W₃Mo₂(0001) slab in R-3m, no. 166, film thickness 4.5 Å
functional: DFT (PBEsol)
density of states within about 0.2 eV of the Fermi level: 0.882 states/eV per atom

WRu₂Al(110) slab in P4/mmm, no. 123, film thickness 8.4 Å
functional: vdW-DF2
density of states within about 0.2 eV of the Fermi level: 0.800 states/eV per atom

NbCrTe₅(010) slab in P2₁/m, no. 11, film thickness 9.6 Å
functional: DFT (PBEsol)
density of states within about 0.2 eV of the Fermi level: 0.508 states/eV per atom
spin polarisation near the Fermi level: 37.77 %
largest spin moment on one atom: 3.026 μB

WMoC(100) slab in Pca2₁, no. 29, film thickness 6.0 Å
functional: DFT (PBEsol)
density of states within about 0.2 eV of the Fermi level: 0.689 states/eV per atom

Pd₄Ni₂Ge₂Si(010) slab in Amm2, no. 38, film thickness 16.3 Å
functional: HISS
density of states within about 0.2 eV of the Fermi level: 0.192 states/eV per atom

CaZnSn(110) slab in F-43m, no. 216, film thickness 11.7 Å
functional: DFT (PBEsol)
density of states within about 0.2 eV of the Fermi level: 0.221 states/eV per atom

Zr₂NiAsP in P6₃/mmc, no. 194
functional: DFT (PBEsol)
density of states within about 0.2 eV of the Fermi level: 0.182 states/eV per atom
shear modulus (Hill average): 85.36 GPa
Young's modulus (Hill average): 218.1 GPa
elastic constant C11: 287.0 GPa
elastic constant C12: 116.2 GPa
elastic constant C13: 122.6 GPa

KZrTe₂(11-20) slab in R3m, no. 160, film thickness 4.1 Å
functional: r2SCAN meta-GGA
remark: doubtful: the cell's symmetry or starting geometry may have kept it from a lower structure
density of states within about 0.2 eV of the Fermi level: 0.938 states/eV per atom

Ba₂CoN₂, (001) film, about 13 Å thick, orientation given in the ordered crystal's axes, with oxygen in place of the outermost nitrogen
functional: r2SCAN meta-GGA
density of states within about 0.2 eV of the Fermi level: 0.234 states/eV per atom
spin polarisation near the Fermi level: -71.73 %
largest spin moment on one atom: 1.734 μB

La2RhPdGe4 in Amm2, (110) surface, 6.2 Å film
functional: optB88-vdW
density of states within about 0.2 eV of the Fermi level: 0.523 states/eV per atom

Sb₃Te₂(11-20) slab in R-3m, no. 166, film thickness 10.5 Å
functional: vdW-DF-C09
density of states within about 0.2 eV of the Fermi level: 0.430 states/eV per atom

Y₃Ag₈, (001) film, slab thickness ca. 11 Å, Miller indices {210} referred to the underlying cubic lattice
functional: HSE06 hybrid DFT
density of states within about 0.2 eV of the Fermi level: 0.382 states/eV per atom

RhPtNi₂(100) slab in I-4m2, no. 119, film thickness 7.3 Å
functional: TASK
density of states within about 0.2 eV of the Fermi level: 1.152 states/eV per atom
spin polarisation near the Fermi level: -69.71 %
largest spin moment on one atom: 1.209 μB

Ti₆AuGa₅(001) slab in Immm, no. 71, film thickness 17.7 Å
functional: DFT (PBEsol)
density of states within about 0.2 eV of the Fermi level: 0.941 states/eV per atom

Nb₂Co₂In in P4/mbm, no. 127
functional: DFT (PBEsol)
density of states within about 0.2 eV of the Fermi level: 0.729 states/eV per atom
shear modulus (Hill average): 73.65 GPa
Young's modulus (Hill average): 196.3 GPa
elastic constant C11: 277.7 GPa
elastic constant C12: 144.9 GPa
elastic constant C13: 160.6 GPa

Pd₂InAl(110) slab in P4/mmm, no. 123, film thickness 13.0 Å
functional: MVS
remark: doubtful
density of states within about 0.2 eV of the Fermi level: 0.328 states/eV per atom

V2Ni3 in Cmcm, (100) surface, 6.3 Å film
functional: HSE06 hybrid DFT
density of states within about 0.2 eV of the Fermi level: 0.415 states/eV per atom
spin polarisation near the Fermi level: 15.13 %
largest spin moment on one atom: 1.468 μB

MgHf2C in R-3m, (11-20) surface, 4.9 Å film
functional: r2SCAN+SOC
density of states within about 0.2 eV of the Fermi level: 1.048 states/eV per atom

SrCa₂Ga in P4/mmm, no. 123
functional: OFR2
density of states within about 0.2 eV of the Fermi level: 0.945 states/eV per atom
mean Fermi velocity: 3.671 10⁵ m/s

Hf3Si in Pm-3m
functional: GAM
density of states within about 0.2 eV of the Fermi level: 0.909 states/eV per atom
mean Fermi velocity: 3.455 10⁵ m/s

LaInO(100) slab in P4/nmm, no. 129, film thickness 8.1 Å
functional: DFT (PBEsol)
remark: doubtful
density of states within about 0.2 eV of the Fermi level: 0.701 states/eV per atom

Ta₂MoCo₉(0001) slab in P-3m1, no. 164, film thickness 6.2 Å
functional: r2SCAN meta-GGA
density of states within about 0.2 eV of the Fermi level: 0.773 states/eV per atom
spin polarisation near the Fermi level: -37.53 %
largest spin moment on one atom: 1.376 μB

La3Ag2Zn in P4/mmm, (110) surface, 5.3 Å film
functional: HSE06 hybrid DFT
density of states within about 0.2 eV of the Fermi level: 1.050 states/eV per atom

Mg₅Au₄Ge(101) slab in P4/mmm, no. 123, film thickness 9.5 Å
functional: HSE06 hybrid DFT
remark: doubtful
density of states within about 0.2 eV of the Fermi level: 0.237 states/eV per atom